Calculated properties

r2SCAN+U shifted to the HSE06 gap run on Ba2CsF11Ti2 (I-4m2) finished: n∞ = 1.51, optical permittivity ε_opt = 2.28, refractive index at 589 nm = 1.53, long-wavelength refractive-index anisotropy = 0.019, Δn(589 nm) = 0.041, Abbe number = 30
r2SCAN shifted to the HSE06 gap run on Ba4CaO15Zr5 (Cmmm) finished: n∞ = 2.03, optical permittivity ε_opt = 4.11, refractive index at 589 nm = 2.07, long-wavelength refractive-index anisotropy = 0.001, Δn(589 nm) = 0.001, Abbe number = 36
r2SCAN shifted to the HSE06 gap run on BaMnNd2S5 (I4/mcm) finished: n∞ = 2.56, optical permittivity ε_opt = 6.53, refractive index at 589 nm = 2.78, long-wavelength refractive-index anisotropy = 0.026, Δn(589 nm) = 0.042, photon energy hν at the 1 per micron onset of direct absorption = 2.43 eV
r2SCAN+rVV10 shifted to the HSE06 gap run on C6H15F4NS (P-1) finished: n∞ = 1.61, optical permittivity ε_opt = 2.59, refractive index at 589 nm = 1.63, long-wavelength refractive-index anisotropy = 0.139, Δn(589 nm) = 0.164, Abbe number = 41
r2SCAN shifted to the HSE06 gap run on Ca2MoO6Zn (R3) finished: n∞ = 2.21, optical permittivity ε_opt = 4.89, refractive index at 589 nm = 2.31, long-wavelength refractive-index anisotropy = 0.037, Δn(589 nm) = 0.039, Abbe number = 16
r2SCAN shifted to the HSE06 gap run on As2Cs2O6Zr (P-3m1) finished: n∞ = 1.87, optical permittivity ε_opt = 3.50, refractive index at 589 nm = 1.91, long-wavelength refractive-index anisotropy = 0.093, Δn(589 nm) = 0.106, Abbe number = 32
r2SCAN shifted to the HSE06 gap run on ordered Mg0.5Zn0.5S (Pna2_1) finished: n∞ = 2.12, optical permittivity ε_opt = 4.48, refractive index at 589 nm = 2.19, long-wavelength refractive-index anisotropy = 0.014, Δn(589 nm) = 0.016, Abbe number = 23
r2SCAN shifted to the HSE06 gap run on CuGaMnS4 (P4_122) finished: n∞ = 3.82, optical permittivity ε_opt = 14.6, refractive index at 589 nm = 3.24, long-wavelength refractive-index anisotropy = 0.085, Δn(589 nm) = 0.086, photon energy hν at the 1 per micron onset of direct absorption = 1.04 eV
r2SCAN+rVV10 shifted to the HSE06 gap run on (H3O)Br·2H2O (P1) finished: n∞ = 1.57, optical permittivity ε_opt = 2.45, refractive index at 589 nm = 1.58, long-wavelength refractive-index anisotropy = 0.051, Δn(589 nm) = 0.053, Abbe number = 46
r2SCAN+rVV10 shifted to the HSE06 gap run on Ag5Br8Na3 (R-3m) finished: n∞ = 2.00, optical permittivity ε_opt = 4.02, refractive index at 589 nm = 2.06, long-wavelength refractive-index anisotropy = 0.008, Δn(589 nm) = 0.009, photon energy hν at the 1 per micron onset of direct absorption = 4.23 eV
r2SCAN shifted to the HSE06 gap run on K2Tl2CdF6 (C2/m) finished: n∞ = 1.65, optical permittivity ε_opt = 2.74, refractive index at 589 nm = 1.69, long-wavelength refractive-index anisotropy = 0.022, Δn(589 nm) = 0.029, Abbe number = 28
r2SCAN+U shifted to the HSE06 gap run on AlO4VZn (Imma) finished: n∞ = 1.94, optical permittivity ε_opt = 3.75, refractive index at 589 nm = 2.00, long-wavelength refractive-index anisotropy = 0.146, Δn(589 nm) = 0.223, Abbe number = 13
r2SCAN+rVV10 shifted to the HSE06 gap run on Cl3HPu (P-1) finished: n∞ = 1.81, optical permittivity ε_opt = 3.28, refractive index at 589 nm = 1.84, long-wavelength refractive-index anisotropy = 0.053, Δn(589 nm) = 0.062, Abbe number = 30
r2SCAN+U shifted to the HSE06 gap run on CaMnNbO6Sr (I-4m2) finished: n∞ = 2.12, optical permittivity ε_opt = 4.48, refractive index at 589 nm = 2.19, long-wavelength refractive-index anisotropy = 0.117, Δn(589 nm) = 0.151, photon energy hν at the 1 per micron onset of direct absorption = 2.83 eV
r2SCAN shifted to the HSE06 gap+SOC run on Bi4I2Ru (I4/m) finished: n∞ = 3.59, optical permittivity ε_opt = 12.9, refractive index at 589 nm = 3.75, long-wavelength refractive-index anisotropy = 0.232, Δn(589 nm) = 0.400, photon energy hν at the 1 per micron onset of direct absorption = 1.11 eV
r2SCAN shifted to the HSE06 gap run on Li2CuSb (F-43m) finished: n∞ = 3.64, optical permittivity ε_opt = 13.2, refractive index at 589 nm = 5.12, photon energy hν at the 1 per micron onset of direct absorption = 1.89 eV, calculated offset of the absorption onset above the band gap = 0.95 eV, photon energy hν at the 10 per micron onset of direct absorption = 2.06 eV
r2SCAN shifted to the HSE06 gap run on SrCa2CuF8 (P-1) finished: n∞ = 1.45, optical permittivity ε_opt = 2.10, refractive index at 589 nm = 1.46, long-wavelength refractive-index anisotropy = 0.037, Δn(589 nm) = 0.039, Abbe number = 100
r2SCAN+U shifted to the HSE06 gap run on Co3F12K2Sc (C2/m) finished: n∞ = 1.51, optical permittivity ε_opt = 2.29, refractive index at 589 nm = 1.55, long-wavelength refractive-index anisotropy = 0.128, Δn(589 nm) = 0.219, photon energy hν at the 1 per micron onset of direct absorption = 1.91 eV
r2SCAN shifted to the HSE06 gap+SOC run on F6HgIrRb (P312) finished: n∞ = 1.76, optical permittivity ε_opt = 3.08, refractive index at 589 nm = 2.20, long-wavelength refractive-index anisotropy = 0.322, Δn(589 nm) = 0.904, photon energy hν at the 1 per micron onset of direct absorption = 1.98 eV
r2SCAN+U shifted to the HSE06 gap run on C2FeLi6MnO14P2 (Pm) finished: n∞ = 1.64, optical permittivity ε_opt = 2.68, refractive index at 589 nm = 1.65, long-wavelength refractive-index anisotropy = 0.083, Δn(589 nm) = 0.087, Abbe number = 60
r2SCAN+rVV10 shifted to the HSE06 gap run on CaPa2S6 (P-31m) finished: n∞ = 2.45, optical permittivity ε_opt = 5.99, refractive index at 589 nm = 2.65, long-wavelength refractive-index anisotropy = 0.212, Δn(589 nm) = 0.280, Abbe number = 8.0
r2SCAN+rVV10 shifted to the HSE06 gap run on NiS2 (R-3m) finished: n∞ = 4.20, optical permittivity ε_opt = 17.7, refractive index at 589 nm = 4.19, long-wavelength refractive-index anisotropy = 1.305, Δn(589 nm) = 0.869, photon energy hν at the 1 per micron onset of direct absorption = 1.05 eV
r2SCAN+rVV10 shifted to the HSE06 gap run on ordered CsI0.25Br0.75 (Cmmm) finished: n∞ = 1.64, optical permittivity ε_opt = 2.70, refractive index at 589 nm = 1.67, long-wavelength refractive-index anisotropy = 0.001, Δn(589 nm) = 0.001, Abbe number = 33
r2SCAN+rVV10 shifted to the HSE06 gap run on Fr2Mg2S3 (C2/m) finished: n∞ = 1.98, optical permittivity ε_opt = 3.94, refractive index at 589 nm = 2.05, long-wavelength refractive-index anisotropy = 0.032, Δn(589 nm) = 0.035, Abbe number = 21
r2SCAN+rVV10 shifted to the HSE06 gap run on C6H12CaO12S2 (P-1) finished: n∞ = 1.63, optical permittivity ε_opt = 2.66, refractive index at 589 nm = 1.66, long-wavelength refractive-index anisotropy = 0.215, Δn(589 nm) = 0.246, Abbe number = 31
r2SCAN+rVV10 shifted to the HSE06 gap run on Ba6P3N (R-3) finished: n∞ = 2.63, optical permittivity ε_opt = 6.92, refractive index at 589 nm = 3.03, long-wavelength refractive-index anisotropy = 0.052, Δn(589 nm) = 0.081, photon energy hν at the 1 per micron onset of direct absorption = 1.72 eV
r2SCAN shifted to the HSE06 gap+SOC run on Bi2Na3PSr3 (P-62m) finished: n∞ = 3.02, optical permittivity ε_opt = 9.11, refractive index at 589 nm = 3.66, long-wavelength refractive-index anisotropy = 0.050, Δn(589 nm) = 0.577, photon energy hν at the 1 per micron onset of direct absorption = 1.15 eV
r2SCAN shifted to the HSE06 gap run on CsKC2 (Pnma) finished: n∞ = 1.70, optical permittivity ε_opt = 2.89, refractive index at 589 nm = 1.73, long-wavelength refractive-index anisotropy = 0.160, Δn(589 nm) = 0.181, Abbe number = 28
r2SCAN shifted to the HSE06 gap run on P2Pt (Pnnm) finished: n∞ = 4.09, optical permittivity ε_opt = 16.8, refractive index at 589 nm = 5.70, long-wavelength refractive-index anisotropy = 0.189, Δn(589 nm) = 0.800, photon energy hν at the 1 per micron onset of direct absorption = 1.69 eV
r2SCAN shifted to the HSE06 gap run on PmCmV2O8 (I-4m2) finished: n∞ = 2.02, optical permittivity ε_opt = 4.10, refractive index at 589 nm = 2.07, long-wavelength refractive-index anisotropy = 0.150, Δn(589 nm) = 0.161, Abbe number = 30
r2SCAN+rVV10 shifted to the HSE06 gap run on Rb3Au3As2 (R-3m) finished: n∞ = 2.81, optical permittivity ε_opt = 7.88, refractive index at 589 nm = 3.53, long-wavelength refractive-index anisotropy = 0.175, Δn(589 nm) = 0.580, photon energy hν at the 1 per micron onset of direct absorption = 1.91 eV
r2SCAN+U shifted to the HSE06 gap run on Sr2AlVO5 (Ima2) finished: n∞ = 1.88, optical permittivity ε_opt = 3.54, refractive index at 589 nm = 1.93, long-wavelength refractive-index anisotropy = 0.122, Δn(589 nm) = 0.154, photon energy hν at the 1 per micron onset of direct absorption = 2.69 eV